DFT results

P42/nmc-phase ZrO2 whose cation sites are 3.12% Sc and whose anion sites are 1.56% F (zero stress, one Zr31ScO63F special quasirandom structure (SQS)) was studied in HSE06 on r²SCAN+rVV10 geometries (remark: the same calculation in r2SCAN+rVV10 missed its lab check), where its relative energy with respect to the ferroelectric Pca2_1 phase equals 37.1 meV per formula unit.
P42/nmc-phase Hf0.5Zr0.5O2 whose cation sites are 12.5% Al and whose anion sites are 6.25% F (zero stress, one Hf14Zr14Al4O60F4 special quasirandom structure (SQS)) was studied in LDA (remark: the same calculation in r2SCAN+rVV10 missed its lab check; a more distorted form of the stress-free polar phase is lower; the tetragonal cell is distorted, and is tetragonal only on average), where its relative energy with respect to the ferroelectric Pca2_1 phase equals -28.7 meV per formula unit.
Within PBEsol, Ce-doped m-ZrO2 (P21/c), 6.25 cat% Ce (zero stress, one Zr30Ce2O64 special quasirandom structure (SQS)) (remark: not checked against measurements) is found to have a relative energy with respect to the ferroelectric Pca2_1 phase of -39.4 meV per formula unit.
antipolar orthorhombic Hf0.5Zr0.5O2 (space group Pbca) in which gadolinium and titanium substitute for 12.5% and 6.25% of the cations, respectively, and 3.12% of the oxygen sites are left empty to compensate (zero stress, one Hf13Zr13Gd4Ti2O62 special quasirandom structure (SQS)) was studied in PBEsol (remark: not checked against measurements; the polar phase is strongly distorted), where its relative energy with respect to the ferroelectric Pca2_1 phase equals -1.4 meV per formula unit.
P21/c-phase Hf0.5Zr0.5O2 with 3.12% of the cation sites taken by Ta and 1.56% of the anion sites taken by N (zero stress, one Zr16Hf15TaO63N special quasirandom structure (SQS)) was studied in HSE06 on r²SCAN+rVV10 geometries (remark: not checked against measurements), where its relative energy with respect to the ferroelectric Pca2_1 phase equals -69.2 meV per formula unit.
Within r²SCAN+rVV10, antipolar orthorhombic HfO2 (space group Pbca) in which aluminum and cerium substitute for 12.5% and 6.25% of the cations, respectively, and 3.12% of the oxygen sites are left empty to compensate (zero stress, one Hf26Al4Ce2O62 special quasirandom structure (SQS)) (remark: not checked against measurements) is found to have a relative energy with respect to the ferroelectric Pca2_1 phase of -12.0 meV per formula unit.
Within r²SCAN+rVV10, t-HfO2:Yb (P42/nmc) with 12.5% Yb on the cation sublattice and 3.12% charge-compensating V_O on the O sublattice (zero stress, one Hf28Yb4O62 special quasirandom structure (SQS)) (remark: this method missed its lab check; the tetragonal cell is distorted, and is tetragonal only on average) is found to have a relative energy with respect to the ferroelectric Pca2_1 phase of -10.2 meV per formula unit.
Within PBEsol, non-polar orthorhombic (Pbcn) HfO2 with La on 3.12% of the cation sites, Sc on 3.12% of the cation sites and compensating vacancies on 1.56% of the O sites (stress-free, one quasi-random Hf30LaScO63 cell) (remark: not checked against measurements) is found to have a relative energy with respect to the ferroelectric Pca2_1 phase of 70.8 meV per formula unit.
monoclinic ZrO2 (P21/c), 6.25% Ge on cation sites, with adjacent dopant planes stacked along the polar phase's c axis (σ = 0, Zr30Ge2O64 supercell) was studied in r2SCAN (remark: not checked against measurements), where its relative energy with respect to the ferroelectric Pca2_1 phase equals -42.7 meV per formula unit.
tetragonal (P42/nmc) ZrO2 with La on 6.25% of the cation sites, Ce on 3.12% of the cation sites and compensating vacancies on 1.56% of the O sites (stress-free, one quasi-random Zr29La2CeO63 cell) was studied in r²SCAN+rVV10 (remark: this method missed its lab check), where its relative energy with respect to the ferroelectric Pca2_1 phase equals -3.7 meV per formula unit.
orthorhombic antipolar ZrO2 (space group No. 61, Pbca) containing titanium on 9.38% of its cation sites (zero stress, one Zr29Ti3O64 special quasirandom structure (SQS)) was studied in r2SCAN (remark: not checked against measurements), where its relative energy with respect to the ferroelectric Pca2_1 phase equals 1.8 meV per formula unit.
monoclinic (P21/c) Hf0.5Zr0.5O2 with Y on 6.25% of the cation sites, Gd on 6.25% of the cation sites and compensating vacancies on 3.12% of the O sites (stress-free, one quasi-random Hf14Zr14Y2Gd2O62 cell) was studied in HSE06 on r²SCAN+rVV10 geometries (remark: not checked against measurements), where its relative energy with respect to the ferroelectric Pca2_1 phase equals -39.3 meV per formula unit.
Within HSE06 on r²SCAN+rVV10 geometries, antipolar Pbca-ZrO2 with 3.12% of the host cations replaced by scandium and 3.12% by niobium (zero stress, one Zr30ScNbO64 special quasirandom structure (SQS)) (remark: not checked against measurements) is found to have a relative energy with respect to the ferroelectric Pca2_1 phase of -6.8 meV per formula unit.
Within LDA, lanthanum and tantalum co-doped ZrO2, monoclinic P21/c polymorph, 12.5% and 12.5% of cation sites respectively (zero stress, one Zr24La4Ta4O64 special quasirandom structure (SQS)) (remark: not checked against measurements; the polar phase is strongly distorted) is found to have a relative energy with respect to the ferroelectric Pca2_1 phase of 5.5 meV per formula unit.
antipolar o-ZrO2 (Pbca) with 9.38% Sr cation substitution compensated by 4.69% vacancies on the O sublattice (zero stress, one Zr29Sr3O61 special quasirandom structure (SQS)) was studied in r2SCAN (remark: not checked against measurements), where its relative energy with respect to the ferroelectric Pca2_1 phase equals -21.0 meV per formula unit.
Within PBEsol, monoclinic P21/c Hf0.5Zr0.5O2 with 6.25% cation-site Pb doping and 3.12% of O sites vacant for charge compensation (zero stress, one Hf15Zr15Pb2O62 special quasirandom structure (SQS)) (remark: not checked against measurements) is found to have a relative energy with respect to the ferroelectric Pca2_1 phase of -30.2 meV per formula unit.
monoclinic (P21/c) Hf0.5Zr0.5O2 with Ni on 9.38% of the cation sites and compensating vacancies on 4.69% of the O sites (stress-free, one quasi-random Zr15Hf14Ni3O61 cell) was studied in HSE06 on r²SCAN+rVV10 geometries (remark: not checked against measurements), where its relative energy with respect to the ferroelectric Pca2_1 phase equals -57.7 meV per formula unit.
Within r²SCAN+rVV10, monoclinic (P21/c) Hf0.5Zr0.5O2 with Yb on 18.8% of the cation sites and compensating vacancies on 4.69% of the O sites (stress-free, one quasi-random Hf13Zr13Yb6O61 cell) (remark: not checked against measurements; the polar phase is strongly distorted; the monoclinic phase is strongly distorted) is found to have a relative energy with respect to the ferroelectric Pca2_1 phase of -12.2 meV per formula unit.
monoclinic (P21/c) HfO2 with Pb on 3.12% of the cation sites and compensating vacancies on 1.56% of the O sites (stress-free, one quasi-random Hf31PbO63 cell) was studied in PBEsol (remark: not checked against measurements), where its relative energy with respect to the ferroelectric Pca2_1 phase equals -45.2 meV per formula unit.
tetragonal (P42/nmc) HfO2 with Lu on 12.5% of the cation sites and Nb on 12.5% of the cation sites (stress-free, one quasi-random Hf24Lu4Nb4O64 cell) was studied in LDA (remark: the same calculation in r2SCAN+rVV10 missed its lab check), where its relative energy with respect to the ferroelectric Pca2_1 phase equals 25.5 meV per formula unit.
non-polar orthorhombic (Pbcn) HfO2 with Sn on 6.25% of the cation sites and uncompensated vacancies on 3.12% of the O sites (stress-free, one quasi-random Hf30Sn2O62 cell) was studied in r²SCAN+rVV10 (remark: not checked against measurements), where its relative energy with respect to the ferroelectric Pca2_1 phase equals 68.4 meV per formula unit.
antipolar orthorhombic (Pbca) ZrO2 with Al on 12.5% of the cation sites and compensating vacancies on 3.12% of the O sites (stress-free, one quasi-random Zr28Al4O62 cell) was studied in LDA (remark: not checked against measurements; the polar phase is strongly distorted), where its relative energy with respect to the ferroelectric Pca2_1 phase equals 29.3 meV per formula unit.
antipolar Pbca-Hf0.5Zr0.5O2 with 6.25% of the host cations replaced by aluminum and 6.25% by tantalum (zero stress, one Hf14Zr14Al2Ta2O64 special quasirandom structure (SQS)) was studied in PBEsol (remark: not checked against measurements), where its relative energy with respect to the ferroelectric Pca2_1 phase equals 4.2 meV per formula unit.
non-polar orthorhombic (Pbcn) Hf0.5Zr0.5O2 with Y on 6.25% of the cation sites and F on 3.12% of the anion sites (stress-free, one quasi-random Hf15Zr15Y2O62F2 cell) was studied in HSE06 on r²SCAN+rVV10 geometries (remark: not checked against measurements), where its relative energy with respect to the ferroelectric Pca2_1 phase equals 35.7 meV per formula unit.
Within LDA, cation-anion co-doped HfO2 (Y on 12.5% of metal sites, F on 6.25% of anion sites) in the antipolar orthorhombic Pbca phase (zero stress, one Hf28Y4O60F4 special quasirandom structure (SQS)) (remark: not checked against measurements) is found to have a relative energy with respect to the ferroelectric Pca2_1 phase of -13.6 meV per formula unit.
Ga+Nb co-substituted ZrO2 with the tetragonal P42/nmc structure (cation-site fractions: 6.25% Ga, 6.25% Nb) (zero stress, one Zr28Ga2Nb2O64 special quasirandom structure (SQS)) was studied in r²SCAN+rVV10 (remark: this method missed its lab check), where its relative energy with respect to the ferroelectric Pca2_1 phase equals -0.6 meV per formula unit.
baddeleyite-type (P21/c) HfO2 with 12.5% W substitution and 6.25% charge-compensating vacancies, both as a share of cation sites (zero stress, one Hf26W4O64 special quasirandom structure (SQS)) was studied in r²SCAN+rVV10 (remark: not checked against measurements), where its relative energy with respect to the ferroelectric Pca2_1 phase equals -47.7 meV per formula unit.
Sc+Nb co-substituted Hf0.5Zr0.5O2 with the tetragonal P42/nmc structure (cation-site fractions: 12.5% Sc, 12.5% Nb) (zero stress, one Hf12Zr12Sc4Nb4O64 special quasirandom structure (SQS)) was studied in r2SCAN (remark: the same calculation in r2SCAN+rVV10 missed its lab check), where its relative energy with respect to the ferroelectric Pca2_1 phase equals 40.6 meV per formula unit.
Within LDA, tetragonal (P42/nmc) HfO2 with Y on 12.5% of the cation sites and Nb on 12.5% of the cation sites (stress-free, one quasi-random Hf24Y4Nb4O64 cell) (remark: the same calculation in r2SCAN+rVV10 missed its lab check) is found to have a relative energy with respect to the ferroelectric Pca2_1 phase of 6.7 meV per formula unit.
t-ZrO2:Ca (P42/nmc) with 9.38% Ca on the cation sublattice and 4.69% charge-compensating V_O on the O sublattice (zero stress, one Zr29Ca3O61 special quasirandom structure (SQS)) was studied in LDA (remark: the same calculation in r2SCAN+rVV10 missed its lab check; the polar phase is strongly distorted), where its relative energy with respect to the ferroelectric Pca2_1 phase equals -70.3 meV per formula unit.
Within PBEsol, antipolar o-HfO2 (Pbca) containing 50 cation% Zr in successively filled adjacent cation layers perpendicular to [010] of the polar phase (σ = 0, Hf16Zr16O64 supercell) (remark: not checked against measurements) is found to have a relative energy with respect to the ferroelectric Pca2_1 phase of -13.8 meV per formula unit.
Within r²SCAN+rVV10, antipolar orthorhombic (Pbca) Hf0.5Zr0.5O2 with N on 9.38% of the anion sites and compensating vacancies on 4.69% of the O sites (stress-free, one quasi-random Hf16Zr16O55N6 cell) (remark: not checked against measurements; a more distorted form of the stress-free polar phase is lower) is found to have a relative energy with respect to the ferroelectric Pca2_1 phase of -22.0 meV per formula unit.